First-principles data

Calculations on AlAuGa5La [P4mm] with LDA yield a N(E) within ~0.4 eV of EF of 0.296 states/eV per atom.

With r2SCAN, we obtain for a neutral Ni_i center in Cr2NiS4 [Fd-3m] (28-atom cell) (remark: doubtful) a N(E) within ~0.4 eV of EF of 0.422 states/eV per atom, a spin polarization around the Fermi energy of 49.15 %, a cell spin magnetic moment of 16.75 Bohr magnetons and a largest on-site spin moment of 2.899 Bohr magnetons.